Simulation summary

According to r2SCAN with HSE06 band edges, La on Si's site in 4H-SiC [P63mc] (on the 2a site with 4 C neighbours at a mean 1.88 Å) (remark: less sure for a partly filled d or f shell; the host's gap may be too narrow; this method missed its lab check) has a charge-state transition level (+2/+1) referenced to the VBM of 0.33 eV, a charge-state transition level (+2/+1) under the CBM of 2.81 eV, a charge-state transition level (+1/0) referenced to the VBM of 0.76 eV, a charge-state transition level (+1/0) under the CBM of 2.38 eV, a charge-state transition level (0/−1) referenced to the VBM of 1.30 eV and a charge-state transition level (0/−1) under the CBM of 1.84 eV.
At the DD-r2SCAN level, the point defect P_O in InGaZnO4 [P2/m] (ordered cation arrangement, at the O site with 2 Ga and 2 Zn nearest neighbours, mean distance 2.03 Å, net magnetization 0 μB in charge state +1 and 1 μB in charge state 0, metastable structure in charge state +1) (remark: one charge is never the lowest (negative U)) shows a charge-state transition level (+1/0) referenced to the VBM of 2.65 eV and a charge-state transition level (+1/0) under the CBM of 1.43 eV.
According to DD-r2SCAN, the point defect Mo_i in monoclinic HfO2 [P21/c] (net spin moment: 2 μB for charge +2, 1 μB for charge +1, metastable defect configuration for charge +1) has a charge-state transition level (+2/+1) referenced to the VBM of 4.13 eV and a charge-state transition level (+2/+1) under the CBM of 2.45 eV.
According to DD-RSH-CAM, the point defect Mg_Al in ScAl7N8 [Cm] (atomically ordered alloy, substitution at the 2a Wyckoff site, 4 neighbouring N atoms, average site–N distance 1.91 Å) (remark: a lower state may be missing; this method missed its lab check) has a charge-state transition level (0/−1) referenced to the VBM of 1.35 eV and a charge-state transition level (0/−1) under the CBM of 4.66 eV.
According to HSE06, the point defect Ru_Ga in wurtzite GaN [P63mc] (net spin moment: 1 μB for charge +2, 0 μB for charge +1) has a charge-state transition level (+2/+1) referenced to the VBM of 0.47 eV and a charge-state transition level (+2/+1) under the CBM of 2.74 eV.
According to r2SCAN with HSE06 band edges, the point defect Er_La in hexagonal La2O3 (remark: r2SCAN misplaces the host's 4f levels; the carriers may be the host's own; a charge may not be stable; the host's gap may be too narrow; the carriers probably lie mostly on the host's atoms) has a charge-state transition level (+2/0) referenced to the VBM of 0.84 eV and a charge-state transition level (+2/0) under the CBM of 4.44 eV.
At the DD-r2SCAN level, the (V_O + H_i) complex in monoclinic Ga2O3 (on O bonded to 4 Ga at 2.01 Å on average, magnetization 0 μB per cell at charge +3 and 1 μB per cell at charge +2, not the lowest-energy form at charge +2) (remark: one charge is never the lowest (negative U); the pair isn't bound at some charges) shows a charge-state transition level (+3/+2) referenced to the VBM of 4.32 eV and a charge-state transition level (+3/+2) under the CBM of 1.23 eV.
According to DD-r2SCAN, Cu on Si's site in diamond cubic Si [Fd-3m] (in its lowest form at each charge) (remark: the spin is unsure) has a charge-state transition level (+1/0) referenced to the VBM of 0.15 eV, a pressure derivative of the (+1/0) level position above the valence-band maximum of -2 meV/GPa and a ∂(E_CBM − ε(+1/0))/∂P of -15 meV/GPa. In experiments on Si (Fd-3m), the defect level above the valence band is 0.24 eV (for Cu, donor, deep).
According to rev-vdW-DF2, free-standing 2H-WS2 monolayer with W replacing one S atom and a neighbouring S atom missing from the same plane (remark: such values missed their lab check) has a charge-state transition level (+1/0) referenced to the VBM of 0.22 eV, a charge-state transition level (+1/0) under the CBM of 1.64 eV, an absolute (+1/0) transition level (vacuum level = 0) of -5.71 eV, a charge-state transition level (0/−1) referenced to the VBM of 1.57 eV, a charge-state transition level (0/−1) under the CBM of 0.29 eV and an absolute (0/-1) transition level (vacuum level = 0) of -4.35 eV.
According to DD-RSH-CAM, the point defect Be_Mo in 2H-MoS2 has a charge-state transition level (0/−1) referenced to the VBM of 0.37 eV, a charge-state transition level (0/−1) under the CBM of 1.10 eV, a charge-state transition level (−1/−2) referenced to the VBM of 0.95 eV and a charge-state transition level (−1/−2) under the CBM of 0.52 eV.
At the DD-r2SCAN level, the (Si_N + H_i) complex in β-Si3N4 [P63/m] (global-minimum configuration found for each charge state) (remark: the pair may not be bound; its two charges lie on unlike sites or axes; not checked against measurements) shows a charge-state transition level (+2/0) referenced to the VBM of 2.25 eV, a pressure derivative of the (+2/0) level position above the valence-band maximum of -8 meV/GPa and a ∂(E_CBM − ε(+2/0))/∂P of 22 meV/GPa.
At the r2SCAN with HSE06 band edges level, the point defect As_O in ZrO2 [Pca21] (Wyckoff 4a site, coordinated by 3 Zr and 1 O, mean neighbour distance 2.23 Å) (remark: the host's gap may be too narrow; this method missed its lab check) shows a charge-state transition level (+3/+1) referenced to the VBM of 2.60 eV and a charge-state transition level (+3/+1) under the CBM of 2.90 eV.
At the r2SCAN+rVV10 with HSE06 band edges level, Si on N's site in h-BN [P63/mmc] (remark: an unsure finite-size correction; may be too deep; the host's gap may be too narrow; this method missed its lab check) shows a charge-state transition level (+3/+1) referenced to the VBM of 0.40 eV and a charge-state transition level (+3/+1) under the CBM of 5.11 eV.
According to r2SCAN+rVV10 with HSE06 band edges, B on P's site in In4AsP3 [P-43m] (an ordered alloy) has a charge-state transition level (−1/−2) referenced to the VBM of 0.59 eV and a charge-state transition level (−1/−2) under the CBM of 0.56 eV.
At the r2SCAN with HSE06 band edges level, the point defect W_Al in B3 AlAs (remark: spin-orbit coupling matters here, and is left out; less sure for a partly filled d or f shell) shows a charge-state transition level (+1/0) referenced to the VBM of 1.48 eV and a charge-state transition level (+1/0) under the CBM of 0.61 eV.
According to HSE06, Co on Al's site in α-Al2O3 [R-3c] (in its lowest form at each charge) (remark: not checked against measurements) has a charge-state transition level (+1/0) referenced to the VBM of 1.12 eV, a pressure derivative of the (+1/0) level position above the valence-band maximum of 0 meV/GPa and a ∂(E_CBM − ε(+1/0))/∂P of 52 meV/GPa.
At the G₀W₀@r2SCAN + r2SCAN relaxation energies level, the point defect Ti_i in HfZrO4 [Cmmm] (remark: a lower state may be missing; less sure for a partly filled d or f shell; a charge may not be stable; the host's gap may be too narrow; not converged with the cell's size; not checked against measurements) shows a charge-state transition level (+1/0) referenced to the VBM of 4.92 eV and a charge-state transition level (0/−1) referenced to the VBM of 4.93 eV.
According to r2SCAN+rVV10 with HSE06 band edges, the point defect Ru_As in As2Se3 [C2/m] (at the 4i position with 6 Se nearest neighbours at 2.68 Å on average) (remark: less sure for a partly filled d or f shell; a charge may not be stable; the carriers may be the host's own; this method missed its lab check) has a charge-state transition level (−1/−3) referenced to the VBM of 1.00 eV and a charge-state transition level (−1/−3) under the CBM of 0.06 eV.
According to HSE06, the point defect Pd_W in 2H-WSe2 (remark: less sure for a partly filled d or f shell; a charge may not be stable) has a charge-state transition level (−1/−2) referenced to the VBM of 1.44 eV and a charge-state transition level (−1/−2) under the CBM of 0.08 eV.